Simulation summary

amorphous InGaZnO4 generated with a cooling rate of 270 K/ps, H atom (of a hydroxyl; nearest O at 0.974 and 2.02 Å; its O has Ga at 2.02 Å (which has 5 O), Zn at 2.07 Å (5 O), In at 2.23 Å (5 O)) at interstitial H (charge +1; as a hydroxyl; nearest metals Zn at 2.6 Å, Ga at 2.7 Å, In at 2.7 Å, Zn at 2.7 Å and Zn at 2.8 Å) / LAK on r²SCAN geometries (remark: such values missed their lab check, which had only other elements; a learned potential made the glass) / quadrupole coupling C_Q of ²H: 0.271 MHz / field-gradient asymmetry η: 0.00